DFT-r2SCAN run on TaNO (C2/m), +0.8% biaxial strain in the (001) plane finished: longest distance from O to its first shell of neighbours = 1.991 Å, strain normal to the (001) plane = -0.455 %